Relaxed structures from a DFT study of an O vacancy near the interface of orthorhombic Hf0.5Zr0.5O2(100) on amorphous Al2O3

They can include metastable forms and reference structures, such as a clean host or a free molecule. Learned potentials proposed many of the starting structures, and made any amorphous part.

A periodic cell (Al54Hf25O180Zr25, charge +1, net moment 1 μB), relaxed in HSE06:
284
Lattice="11.3069 0 0 0.0483 11.343 0 0 0 24.4208" pbc="T T T"
O 6.198 1.597 0.095
O 7.108 3.97 0.054
O 3.618 8.177 0.136
O 7.532 8.671 0.109
O 4.487 10.768 0.099
O 1.38 3.398 0.178
O 4.695 4.492 0.234
O 8.63 6.106 0.172
O 10.08 10.069 0.389
O 8.962 2.185 0.477
O 11.14 6.462 0.504
O 1.816 11 0.518
Zr 6.41 11.119 0.962
Zr 1.912 1.647 1.148
Zr 4.147 6.381 1.065
Zr 8.865 4.252 1.152
Zr 11.104 8.31 1.237
Hf 1.074 5.071 1.418
Hf 5.537 3.045 1.468
Hf 7.556 7.215 1.512
Hf 3.246 9.74 1.48
Hf 9.866 0.62 1.553
O 3.779 1.829 1.809
O 8.156 10.961 1.961
O 10.646 4.058 2.077
O 1.535 8.623 2.079
O 5.925 6.196 2.241
O 9.449 7.929 2.419
O 0.412 1.149 2.49
O 2.791 5.652 2.519
O 5.085 10.226 2.472
O 7.303 3.421 2.562
O 6.054 1.224 2.707
O 3.851 8.012 2.745
O 1.623 3.408 2.788
O 8.364 5.674 2.798
O 10.55 10.301 2.873
O 0.377 6.431 3.084
O 7.1 8.556 3.101
O 2.646 10.963 3.12
O 9.393 1.788 3.202
O 4.878 3.962 3.213
Zr 4.348 0.641 3.733
Zr 8.795 9.66 3.712
Zr 11.145 2.897 3.78
Zr 2.11 7.436 3.792
Zr 6.589 5.134 3.865
Hf 7.561 1.85 4.079
Hf 3.072 4.089 4.117
Hf 9.885 6.372 4.077
Hf 5.33 8.652 4.093
Hf 0.801 10.901 4.103
O 3.193 2.032 4.634
O 7.736 11.126 4.633
O 10.021 4.347 4.67
O 5.46 6.623 4.712
O 0.959 8.87 4.657
O 0.154 1.288 5.124
O 2.418 5.832 5.122
O 9.223 8.105 5.087
O 4.697 10.395 5.12
O 6.942 3.541 5.184
O 5.814 1.302 5.375
O 1.32 3.551 5.41
O 8.103 5.833 5.383
O 3.564 8.126 5.388
O 10.384 10.372 5.445
O 8.853 2.04 5.822
O 4.354 4.308 5.84
O 11.14 6.583 5.804
O 6.638 8.869 5.801
O 2.101 11.1 5.831
Zr 1.954 1.79 6.405
Zr 8.75 4.088 6.412
Zr 4.23 6.367 6.409
Zr 11.011 8.634 6.403
Zr 6.513 10.905 6.39
Hf 9.981 0.62 6.723
Hf 5.495 2.879 6.745
Hf 0.964 5.148 6.723
Hf 7.763 7.424 6.713
Hf 3.26 9.701 6.743
O 3.784 1.729 7.308
O 10.581 4 7.311
O 6.079 6.275 7.264
O 1.533 8.605 7.308
O 8.315 10.837 7.319
O 0.457 1.118 7.729
O 2.731 5.673 7.708
O 7.264 3.419 7.759
O 9.525 7.959 7.761
O 5.053 10.21 7.798
O 6.145 1.158 8.038
O 8.449 5.678 7.991
O 3.897 7.962 8.008
O 10.644 10.208 8.037
O 1.612 3.395 8.055
O 0.384 6.307 8.448
O 9.411 1.781 8.48
O 4.907 3.992 8.49
O 7.174 8.527 8.456
O 2.697 10.822 8.5
Zr 4.394 0.583 9.042
Zr 11.114 2.865 9.045
Zr 6.629 5.162 9.012
Zr 2.123 7.388 9.005
Zr 8.85 9.714 9.075
Hf 9.887 6.396 9.348
Hf 0.831 10.814 9.292
Hf 7.613 1.853 9.413
Hf 3.104 4.005 9.363
Hf 5.389 8.578 9.403
O 5.383 6.541 9.836
O 3.216 1.972 9.949
O 0.947 8.815 9.929
O 10.095 4.377 10.008
O 7.731 11.174 9.983
O 2.454 5.735 10.24
O 0.207 1.191 10.296
O 7.036 3.591 10.344
O 9.305 8.121 10.418
O 8.074 5.885 10.548
O 4.752 10.336 10.518
O 10.317 10.436 10.635
O 5.753 1.346 10.712
O 1.318 3.477 10.714
O 3.53 8.067 10.667
O 6.785 8.899 11.015
O 8.903 2.031 11.162
O 4.368 4.243 11.235
O 11.13 6.626 11.174
O 2.118 10.924 11.198
Zr 1.879 1.558 11.521
Zr 8.632 4.16 11.649
Zr 4.106 6.283 11.63
Zr 11.061 8.762 11.645
Zr 6.528 10.862 11.695
Hf 0.798 5.061 11.862
Hf 7.88 7.417 11.959
Hf 3.396 9.547 12.112
Hf 10.011 0.61 12.164
Hf 5.33 2.726 12.204
O 5.909 6.839 12.346
O 10.464 4.131 12.658
O 2.345 5.925 12.73
O 8.443 10.685 12.713
O 3.412 1.98 12.76
O 1.499 8.542 12.801
O 0.386 1.643 12.924
O 7.093 3.391 12.959
O 8.338 5.712 13.098
O 9.681 8.094 13.132
O 11.116 10.358 13.121
O 6.109 0.912 13.209
O 5.21 9.79 13.203
O 3.817 7.709 13.416
O 7.398 8.253 13.84
O 9.416 1.976 13.901
Al 10.952 2.969 13.931
O 1.364 3.867 13.939
Al 5.631 7.823 13.876
O 2.868 10.434 13.91
Al 2.107 7.185 14.014
Al 8.68 9.513 14.079
Al 2.885 2.881 14.196
O 4.412 3.775 14.156
Al 1.196 9.913 14.201
Al 7.904 2.726 14.354
O 0.311 6.383 14.476
Al 7.702 5.748 14.738
Al 10.174 7.364 14.736
Al 6.401 0.325 14.834
O 5.954 6.082 14.796
Al 4.22 9.944 15.003
Al 4.532 5.153 15.176
O 2.804 5.858 15.32
O 1.603 8.412 15.304
O 7.78 10.547 15.271
O 8.076 4.141 15.413
Al 0.892 4.942 15.364
O 10.043 9.051 15.412
O 6.995 1.807 15.497
O 5.263 8.509 15.491
O 2.344 2.077 15.558
O 10.771 3.86 15.589
O 8.935 6.596 15.747
O 0.782 10.949 15.668
O 5.069 11.316 15.809
Al 1.66 0.887 16.52
O 3.252 9.931 16.538
Al 11.009 9.95 16.613
Al 9.338 3.991 16.659
O 4.412 4.941 16.967
Al 6.142 8.149 16.982
Al 2.208 8.662 16.96
Al 8.204 10.31 16.966
Al 2.883 5.798 17.145
Al 7.308 1.998 17.193
O 1.182 5.247 17.185
O 9.059 2.333 17.287
O 7.877 8.625 17.332
O 6.641 6.466 17.443
O 9.809 10.902 17.458
Al 4.347 10.998 17.489
Al 8.561 6.878 17.686
O 7.288 0.303 17.767
O 0.467 1.37 17.763
O 3.077 7.377 17.822
O 0.716 9.137 17.839
O 2.795 0.633 17.867
O 6.422 3.249 17.879
Al 5.918 4.88 17.917
O 5.368 9.412 17.912
O 8.978 5.084 17.992
Al 10.101 1.209 18.199
O 10.366 7.113 18.318
Al 0.243 5.809 18.605
O 5.04 0.213 19.052
Al 1.638 1.08 19.178
Al 0.074 8.289 19.343
Al 6.912 0.103 19.488
O 1.312 6.897 19.51
Al 5.025 9.305 19.601
O 1.648 2.842 19.745
O 5.748 4.966 19.682
O 7.955 6.81 19.728
O 10.164 2.105 19.77
O 10.841 4.709 19.769
O 3.226 9.304 19.821
Al 3.036 7.48 19.864
O 4.942 7.535 19.885
Al 9.03 5.147 19.958
O 0.525 11.177 20.007
O 8.748 0.168 20.05
O 9.864 8.884 20.166
O 6.783 1.645 20.342
O 4.44 2.812 20.336
O 8.079 3.721 20.298
Al 3.035 3.831 20.274
Al 6.265 6.486 20.346
Al 0.055 3.18 20.425
O 6.453 10.012 20.381
O 2.743 0.578 20.532
Al 4.438 1.059 20.467
Al 6.246 3.397 20.485
Al 8.567 1.989 20.637
Al 10.226 10.595 20.667
Al 2.034 10.284 20.778
O 0.893 8.88 20.951
Al 8.902 7.692 21.161
O 9.323 5.99 21.562
O 3.035 7.216 21.808
O 2.494 4.302 21.94
O 4.998 0.285 21.979
O 0.202 2.751 22.128
O 6.395 6.263 22.075
O 7.743 8.704 22.052
Al 6.329 10.293 22.133
O 6.218 3.528 22.291
O 8.722 2.08 22.398
O 0.467 6.371 22.433
Al 0.261 8.13 22.418
O 2.78 10.112 22.427
O 10.322 10.538 22.412
Al 2.122 5.922 22.647
O 5.297 8.895 22.571
Al 3.597 8.581 22.848
Al 1.771 2.983 22.935
O 9.862 7.979 22.909
Al 3.638 0.152 23.132
Al 6.59 7.777 23.125
Al 10.061 6.002 23.303
O 2.731 1.615 23.397
Al 7.289 2.504 23.41
Al 10.169 2.47 23.43
Al 6.045 4.986 23.418
Al 8.841 9.569 23.431
O 7.435 10.866 23.407
O 10.036 4.226 23.781
O 0.819 8.94 23.838
Al 0.246 10.678 23.839
O 11.125 1.094 24.237
O 5.921 6.678 24.339
O 2.427 5.836 24.367

A periodic cell (Al54Hf25O180Zr25), relaxed in HSE06:
284
Lattice="11.3069 0 0 0.0483 11.343 0 0 0 24.4208" pbc="T T T"
O 7.115 3.971 0.033
O 6.207 1.604 0.088
O 1.393 3.415 0.134
O 3.619 8.188 0.129
O 7.533 8.681 0.108
O 4.489 10.784 0.089
O 4.702 4.497 0.229
O 8.634 6.11 0.172
O 10.083 10.075 0.39
O 8.992 2.193 0.493
O 11.145 6.467 0.504
O 1.823 11.009 0.511
Zr 6.417 11.121 0.95
Zr 1.912 1.667 1.113
Zr 8.87 4.25 1.144
Zr 4.147 6.39 1.05
Zr 11.107 8.314 1.232
Hf 1.083 5.073 1.393
Hf 9.876 0.625 1.549
Hf 5.54 3.049 1.459
Hf 7.559 7.218 1.504
Hf 3.251 9.751 1.468
O 3.778 1.836 1.793
O 8.159 10.971 1.96
O 10.656 4.068 2.069
O 1.539 8.633 2.072
O 5.929 6.196 2.233
O 9.451 7.935 2.415
O 0.424 1.156 2.479
O 2.794 5.658 2.502
O 5.092 10.231 2.462
O 7.307 3.424 2.551
O 6.055 1.232 2.704
O 3.857 8.018 2.738
O 1.632 3.414 2.769
O 8.369 5.678 2.796
O 10.555 10.307 2.877
O 0.382 6.443 3.078
O 7.104 8.561 3.097
O 2.656 10.957 3.123
O 9.404 1.793 3.204
O 4.883 3.967 3.205
Zr 4.351 0.645 3.727
Zr 8.797 9.664 3.707
Zr 11.156 2.903 3.769
Zr 2.113 7.444 3.783
Zr 6.594 5.139 3.858
Hf 7.568 1.853 4.073
Hf 3.078 4.096 4.105
Hf 9.891 6.378 4.07
Hf 5.334 8.659 4.087
Hf 0.809 10.907 4.1
O 3.2 2.038 4.626
O 7.743 11.131 4.63
O 10.032 4.353 4.664
O 5.467 6.63 4.703
O 0.966 8.876 4.654
O 0.163 1.296 5.117
O 2.427 5.838 5.104
O 9.23 8.112 5.083
O 4.705 10.402 5.115
O 6.95 3.544 5.173
O 5.822 1.306 5.376
O 1.329 3.558 5.401
O 8.111 5.839 5.379
O 3.571 8.134 5.385
O 10.396 10.38 5.45
O 8.858 2.044 5.82
O 4.363 4.313 5.829
O 11.148 6.591 5.799
O 6.645 8.875 5.796
O 2.11 11.108 5.83
Zr 1.961 1.797 6.403
Zr 8.757 4.093 6.409
Zr 4.238 6.373 6.403
Zr 11.018 8.641 6.405
Zr 6.519 10.909 6.392
Hf 9.987 0.627 6.726
Hf 5.501 2.885 6.742
Hf 0.968 5.154 6.717
Hf 7.772 7.431 6.712
Hf 3.267 9.708 6.744
O 3.788 1.739 7.309
O 10.587 4.003 7.306
O 6.088 6.28 7.255
O 1.54 8.615 7.306
O 8.32 10.846 7.32
O 0.464 1.125 7.723
O 7.269 3.426 7.746
O 2.732 5.686 7.683
O 9.533 7.965 7.758
O 5.058 10.219 7.793
O 6.148 1.166 8.046
O 8.459 5.683 7.988
O 3.906 7.968 8.004
O 10.649 10.216 8.044
O 1.62 3.402 8.052
O 0.39 6.31 8.444
O 9.416 1.787 8.483
O 4.914 4 8.483
O 7.18 8.534 8.45
O 2.703 10.826 8.501
Zr 11.124 2.87 9.048
Zr 6.642 5.166 9.008
Zr 2.134 7.388 9.005
Zr 4.401 0.586 9.054
Zr 8.855 9.718 9.085
Hf 0.839 10.813 9.301
Hf 7.621 1.849 9.423
Hf 3.117 3.995 9.365
Hf 9.897 6.397 9.356
Hf 5.397 8.581 9.408
O 5.399 6.545 9.829
O 0.953 8.814 9.93
O 3.216 1.969 9.954
O 10.102 4.375 10.011
O 7.73 11.173 9.988
O 2.489 5.734 10.207
O 0.221 1.197 10.287
O 7.061 3.597 10.326
O 9.311 8.124 10.415
O 8.084 5.889 10.547
O 4.758 10.34 10.512
O 10.324 10.44 10.645
O 5.755 1.356 10.733
O 1.323 3.483 10.718
O 3.542 8.068 10.664
O 6.792 8.9 11.012
O 8.905 2.021 11.173
O 4.381 4.231 11.235
O 11.129 6.62 11.174
O 2.123 10.927 11.206
Zr 1.874 1.559 11.534
Zr 4.107 6.276 11.627
Zr 8.624 4.159 11.656
Zr 11.069 8.759 11.654
Zr 6.519 10.862 11.71
Hf 0.779 5.045 11.887
Hf 7.879 7.416 11.963
Hf 3.396 9.536 12.127
Hf 10.007 0.607 12.194
Hf 5.312 2.725 12.251
O 5.911 6.834 12.34
O 10.439 4.121 12.667
O 2.338 5.945 12.677
O 8.439 10.682 12.728
O 3.405 1.974 12.778
O 1.506 8.538 12.799
O 0.38 1.644 12.928
O 7.101 3.37 12.964
O 8.31 5.705 13.103
O 9.674 8.088 13.127
O 11.12 10.349 13.129
O 6.095 0.901 13.229
O 5.208 9.786 13.188
O 3.82 7.702 13.42
O 7.391 8.246 13.84
O 9.431 1.968 13.925
O 1.361 3.876 13.893
Al 5.63 7.786 13.888
O 2.872 10.416 13.929
Al 10.969 2.986 13.956
Al 2.112 7.142 14.031
Al 8.674 9.501 14.091
Al 2.877 2.908 14.197
O 4.405 3.792 14.167
Al 1.2 9.886 14.213
Al 7.912 2.712 14.366
O 0.296 6.363 14.449
Al 7.669 5.731 14.748
Al 10.171 7.343 14.731
O 5.915 6.066 14.801
Al 6.382 0.309 14.857
Al 4.205 9.905 15.03
Al 4.426 5.193 15.219
O 2.733 5.818 15.255
O 1.591 8.387 15.303
O 7.773 10.538 15.283
O 8.092 4.129 15.415
Al 1.001 4.985 15.402
O 10.043 9.036 15.412
O 6.986 1.796 15.502
O 5.283 8.501 15.494
O 2.308 2.103 15.551
O 10.824 3.882 15.596
O 8.918 6.589 15.737
O 0.785 10.939 15.663
O 5.043 11.291 15.821
Al 1.644 0.892 16.506
Al 9.379 3.99 16.646
O 3.258 9.833 16.571
Al 11.036 9.919 16.616
O 4.415 4.912 16.979
Al 6.145 8.134 16.991
Al 2.23 8.523 16.968
Al 8.22 10.297 16.974
Al 7.327 1.991 17.192
O 1.187 5.231 17.242
O 9.079 2.324 17.26
O 7.879 8.615 17.335
O 6.659 6.451 17.429
O 9.829 10.878 17.462
Al 4.324 10.957 17.501
Al 8.566 6.866 17.674
O 7.311 0.297 17.771
O 2.778 0.6 17.841
O 0.464 1.37 17.75
Al 2.924 5.5 17.785
O 0.738 9.094 17.829
O 6.445 3.228 17.903
Al 5.935 4.862 17.897
O 3.09 7.277 17.897
O 5.38 9.396 17.931
O 8.993 5.071 17.987
Al 10.106 1.199 18.187
O 10.341 7.121 18.307
Al 0.208 5.81 18.613
O 5.036 0.228 19.034
Al 1.633 1.072 19.166
Al 0.063 8.293 19.339
Al 6.893 0.102 19.484
O 1.252 6.915 19.541
Al 5.021 9.276 19.617
O 1.632 2.805 19.743
O 5.791 4.968 19.664
O 7.963 6.803 19.729
O 10.149 2.091 19.761
O 10.824 4.702 19.787
O 3.227 9.278 19.833
Al 3.031 7.437 19.853
O 4.961 7.525 19.914
Al 9.023 5.135 19.965
O 0.515 11.172 19.991
O 8.729 0.157 20.072
Al 3.02 3.933 20.092
O 9.855 8.886 20.164
O 6.77 1.64 20.35
O 4.414 2.839 20.297
O 8.076 3.709 20.308
Al 6.279 6.477 20.346
Al 4.424 1.089 20.445
Al 0.054 3.164 20.41
O 6.437 10.017 20.385
O 2.745 0.557 20.512
Al 6.224 3.391 20.456
Al 8.558 1.98 20.638
Al 10.222 10.595 20.665
Al 2.035 10.275 20.766
O 0.873 8.902 20.964
Al 8.9 7.691 21.154
O 9.314 5.991 21.57
O 3.028 7.219 21.805
O 2.485 4.319 21.865
O 4.99 0.307 21.966
O 7.746 8.704 22.049
O 0.194 2.746 22.119
O 6.402 6.265 22.079
Al 6.312 10.313 22.129
O 6.196 3.533 22.274
O 8.714 2.081 22.405
O 0.463 6.371 22.439
Al 0.265 8.128 22.419
O 2.777 10.115 22.425
O 10.31 10.547 22.415
Al 2.123 5.909 22.616
O 5.295 8.906 22.574
Al 3.592 8.582 22.835
Al 1.792 3 22.872
O 9.866 7.984 22.913
Al 3.635 0.159 23.116
Al 6.59 7.787 23.117
Al 10.062 6.006 23.296
O 2.727 1.623 23.378
Al 7.262 2.515 23.373
Al 10.174 2.474 23.424
Al 6.044 4.991 23.404
Al 8.843 9.573 23.42
O 7.428 10.869 23.403
O 10.039 4.231 23.778
O 0.819 8.946 23.84
Al 0.246 10.681 23.831
O 11.133 1.095 24.232
O 2.438 5.84 24.344
O 5.923 6.688 24.335
